DFT results

| crystal | system | theory | remark | result |
|---|---|---|---|---|
| α-cristobalite SiO2(101) surface with 4.9 single silanol groups/nm² | reaction Ge-O-H* + InMe3 → Ge-O-InMe2* + CH4 (next cycle's ligand exchange; following O-H* + GeCl4 → O-GeCl3* + HCl and then O-GeCl3* + H2O → O-GeCl2(OH)* + HCl and then O-GeCl2(OH)* + H2O → O-GeCl(OH)2* + HCl and then O-GeCl(OH)2* + H2O → O-Ge(OH)3* + HCl; the grafted Ge is bonded to one O of the surface), 1.63 nm² cell | transition-state theory on rev-vdW-DF2//r²SCAN+rVV10 | r2SCAN+rVV10 missed its lab check on barriers | log10 reaction rate (s⁻¹ per free site, from the gas, 1 Torr, 100 °C) 2.8; log10 reaction rate (s⁻¹ per free site, from the gas, 1 Torr, 200 °C) 2.3; log10 reaction rate (s⁻¹ per free site, from the gas, 1 Torr, 300 °C) 2.0; log10 reaction rate (s⁻¹ per free site, from the gas, 1 Torr, 400 °C) 1.8; log10(k/s⁻¹) from the adsorbed state at 100 °C 5.9; log10(k/s⁻¹) from the adsorbed state at 200 °C 7.3 |
| Ge(110) surface with each topmost Ge atom bonded to one H atom | etch step (*Ge)(*GeH)2Ge• + CH3Cl(g) → (*Ge)(*GeH)2GeCl + CH3(g) (the dangling bond taking Cl from CH3Cl), 1.36 nm² cell | transition-state theory on RPBE//r²SCAN+rVV10 | r2SCAN+rVV10 missed its lab check on barriers; semilocal DFT tends to lower or remove radicals' barriers | log10 reaction rate (s⁻¹ per free site, from gas, 1 Torr, 25 °C) -7.6; log10 reaction rate (s⁻¹ per free site, from gas, 1 Torr, 250 °C) -2.7; log10 reaction rate (s⁻¹ per free site, from gas, 1 Torr, 600 °C) 0.1 |